First-principles data

Crystal, Space group, System, Theory, Remark, Result
arsenic triselenide (As2Se3), C2/m, "Sn_Se, 4i Wyckoff site, 3 As neighbours, mean distance 2.64 Å", G0W0@r²SCAN + r²SCAN+rVV10 relaxation energies, not converged with the cell's size; not checked against measurements, transition level above valence band (0/-2) 0.61 eV
α-alumina, -, "Ga_Al, total spin moment of 1 μB in the -1 charge state and 0 μB in the -2 charge state", HSE06, one charge is never the lowest (negative U), transition level above valence band (-1/-2) 7.18 eV; transition level below conduction band (-1/-2) 0.93 eV
zincblende indium phosphide, F-43m, "V_In, net spin moment: 1 μB for charge 0, 2 μB for charge -1, metastable defect configuration for charge 0", DD-r²SCAN, the same atoms are lower as another defect; may be a broken-symmetry spin state; the spin is unsure, transition level above valence band (0/-1) 0.41 eV; transition level below conduction band (0/-1) 1.07 eV
interstitially incorporated Pb in amorphous Si3N4, -, averaged over cells with only the lowest-energy site of each counted, HSE06 on r²SCAN geometries, not checked against measurements; a learned potential made the glass; the guest binds to a flaw of the glass in some cells, transition level above valence band (+2/0) 1.85 eV